Computed values

(110) TaSi2C3 surface in Cmc2_1, 9.8 Å thin film | HSE06 (remark: doubtful: it includes the strain energy of another functional's geometry) | specific surface energy 2.55 J m-2
Ni6Cu4Sn3Bi in Cm, antimony-for-tin substitution (8-fold site), 1 out of 9 | PBEsol | substitution energy 0.11 eV
ScHf3Pt2 in Pmc2_1 | r2SCAN | a 4.579 Å | unit cell dimension b 8.085 Å | unit-cell parameter c 6.559 Å | density ρ 13.28 g cm⁻³ | average nearest-neighbor distance 2.671 Å | min. internuclear distance 2.653 Å
Pd3B in P6_322 | r2SCAN | bulk modulus B 186 GPa
Zn2YIn3Ge2N8 in C2 | TPSSh | median optical excitation energy 6.625 eV
(010) CoCrP2 surface in Pmc2_1, 11.5 Å thin film | PBEsol | WF 4.45 eV
3R-NbSe2 in R3m, tantalum-for-niobium substitution, 14.3% Ta-doped | GFN1-xTB (tight binding) (remark: doubtful: it relaxed to a cell whose proportions differ from the given one's by over 8%) | DOS within ~0.4 eV of E_F 0.990 states/eV per atom
Fr4RbBr5 in Immm | PBEsol | Hill shear modulus 5.49 GPa | VRH-averaged elastic modulus E 14.35 GPa | polycrystalline Poisson's ratio ν (Hill average) 0.306 | longitudinal wave velocity of the polycrystalline aggregate 2.021 km/s | shear sound speed (polycrystalline) 1.069 km/s
ordered Mg0.25Zn0.75Te, film with its surfaces parallel to the (11-20) planes, thickness: approx. 11 Å | optPBE-vdW | VBM depth below vacuum 5.53 eV
Zr2AuC in Cmcm, (100) surface, 6.5 Å film | AM05 (remark: doubtful: it includes the strain energy of another functional's geometry) | specific surface energy 2.36 J m-2
(110) La2Ni3 surface in Cmce, 8.8 Å thin film | vdW-DF | WF 2.34 eV
Mn2SnF6 in P-31m, neutral vacancy on the fluorine sublattice, 27-atom simulation cell | r2SCAN+rVV10 | total magnetization of the cell 29 Bohr magnetons | maximum local spin moment 4.377 Bohr magnetons
(010) MgY3Ir3Zn2 surface in Amm2, 12.2 Å thin film | r2SCAN+SOC | theoretical E_g 0.00 eV
(001) Ir5Al6 surface in Immm, 12.7 Å thin film | r2SCAN | WF 4.78 eV
CoRh2Pd12 in C2/m | SevenNet-0 (machine-learned potential) | mean atomic volume 15.0 Å³ per atom
SrPtIn4 in Cmcm, (110) surface, 8.8 Å film | WC | WF 3.08 eV
hexagonal Sb2Te, lutetium-for-antimony substitution (site 1 of 3), 1 out of 24 | rev-vdW-DF2 | DOS within ~0.4 eV of E_F 0.274 states/eV per atom
ZnN6 in C2 | r2SCAN | hole eff. mass (directional harmonic avg.) 1.710 m_0
Pd7InSb2As2 in C2/m | optB88-vdW | DOS within ~0.4 eV of E_F 0.348 states/eV per atom
PtSi, film with its surfaces parallel to the (101) planes, ca. 8 Å thick, outermost platinum exchanged for cobalt | r2SCAN | DOS within ~0.2 eV of E_F 0.522 states/eV per atom
Sr2Zr3O8 in C2/m | MACE-MPA-0+D3(BJ) (machine-learned potential) (remark: without LO-TO splitting) | highest optical phonon frequency at Γ 602 cm-1
KHS in R3m, (11-20) surface, 12.3 Å film | LDA | theoretical E_g 2.84 eV
Sr2Ir4SnSb3 in P-4m2, neutral Sr vacancy, 30-atom cell, from the pure elements | HSE06 (remark: doubtful: it includes the strain energy of another functional's geometry) | formation energy E_f 3.72 eV
YRh3Cu2 in P6/mmm, Hf substituting for Y, 1 in 6 | PET-MAD-S 1.6 (machine-learned potential) (remark: doubtful: this method may have relaxed the cell to another structure than the given one) | substitution energy 0.66 eV